GGA-PBEsol gives orthorhombic ordered Hf$_{0.5}$Zr$_{0.5}$O$_2$ (Cmmm) a softest optical mode frequency at q = 0 (negative if unstable) of 109.8 cm^-1, an average lattice thermal conductivity at 300 K of 18.76 W m-1 K-1 and a direction-averaged lattice contribution to the thermal conductivity at 300 K with every element isotopically pure of 18.93 W m-1 K-1. HSE predicts that Pd3Cu2Ge (Cmmm) has a softest optical mode frequency at q = 0 (negative if unstable) of 89.91 cm^-1.